Simulation summary

According to r²SCAN+SOC, positive charge carriers (holes) in cesium hexafluoroplatinate(IV) (Cs₂PtF₆) (space group P-3m1) (remark: The holes are so heavy that they may hop rather than move in bands, which the calculation assumes) has a Seebeck coefficient (1e+18 cm⁻³ doping, 900 K) of 810 μV K⁻¹, a Seebeck coefficient (1e+19 cm⁻³ doping, 900 K) of 612 μV K⁻¹, a Seebeck coefficient (1e+20 cm⁻³ doping, 900 K) of 413 μV K⁻¹ and a Seebeck coefficient (1e+21 cm⁻³ doping, 900 K) of 209 μV K⁻¹.
At the r²SCAN+rVV10 level, Ba₂Ca₂BiAsO (space group I4mm) (for T = 600 K) shows a 50% quantile of the κL-weighted phonon frequency distribution of 35 1/cm and a 90% quantile of the κL-weighted phonon frequency distribution of 183 1/cm.
At the r²SCAN+rVV10 level, C₈H₁₆Au₂N₈Zn (space group C2/m) shows a phonon free energy at 50 K of 206 meV/atom, a phonon free energy at 100 K of 204 meV/atom, a phonon free energy at 200 K of 195 meV/atom, a phonon free energy at 298 K of 183 meV/atom, a phonon free energy at 600 K of 122 meV/atom and a phonon free energy at 1000 K of 3 meV/atom.
According to DFT-r2SCAN, Cs₂Mo₃O₉(TeO₃) (space group P6₃) (remark: without LO-TO splitting) has a maximum zone-center phonon frequency (no LO-TO splitting) of 945 1/cm.
According to DFT-HSE06, Sr₃P₆O₆N₈ (space group P-3) has an electronic part of the relative permittivity (εel) of 3.39, a refractive index (RI) of 1.84, a double refraction of 0.079, a below-bandgap Fresnel reflectance of 0.088 and an electronic dipole polarizability of 29.6 Å³ per formula unit.
At the DFT-r2SCAN level, NiCr₃S₆ (space group R-3) (for T = 300 K) shows a force from third-order IFCs as % of that from second-order IFCs at classical thermal displacements of 17, a percentage share of four-phonon interactions in the scattering of heat-conducting phonons of 7 and a percentage contribution of tunneling to thermal conductivity of 4.
According to HSE06+SOC, free carriers (electrons) in Y₃Cu₃Sb₄ (space group I-43d) has a Seebeck coefficient (1e+18 cm⁻³ doping, 600 K) of -402 μV K⁻¹, a Seebeck coefficient (1e+19 cm⁻³ doping, 600 K) of -276 μV K⁻¹, a Seebeck coefficient (1e+20 cm⁻³ doping, 600 K) of -113 μV K⁻¹ and a Seebeck coefficient (1e+21 cm⁻³ doping, 600 K) of -54 μV K⁻¹.
At the DFT-r2SCAN level, olivine Mn₂GeS₄ (for T = 600 K) shows a 50% quantile of the κL-weighted phonon frequency distribution of 42 1/cm and a 90% quantile of the κL-weighted phonon frequency distribution of 97 1/cm.
According to r²SCAN+SOC, positive charge carriers (holes) in chalcopyrite CuBS₂ has a Seebeck coefficient (1e+18 cm⁻³ doping, 300 K) of 523 μV K⁻¹, a Seebeck coefficient (1e+19 cm⁻³ doping, 300 K) of 332 μV K⁻¹, a Seebeck coefficient (1e+20 cm⁻³ doping, 300 K) of 184 μV K⁻¹ and a Seebeck coefficient (1e+21 cm⁻³ doping, 300 K) of 112 μV K⁻¹.
At the r²SCAN+U level, nickel trifluoride (NiF₃) (space group R-3) (for T = 300 K) shows a cutoff frequency for 50% of the phonon heat transport in 100 nm grains of 87 1/cm and a cutoff frequency for 90% of the phonon heat transport in 100 nm grains of 163 1/cm.
According to HSE06+SOC, positive charge carriers (holes) in CaYCuSe₂S (space group Cmcm) has a Seebeck coefficient (1e+18 cm⁻³ doping, 600 K) of 571 μV K⁻¹, a Seebeck coefficient (1e+19 cm⁻³ doping, 600 K) of 376 μV K⁻¹, a Seebeck coefficient (1e+20 cm⁻³ doping, 600 K) of 202 μV K⁻¹ and a Seebeck coefficient (1e+21 cm⁻³ doping, 600 K) of 90 μV K⁻¹.
According to DFT-r2SCAN, Heusler MgNi₂Sn has a highest phonon energy ħω_max of 36 meV.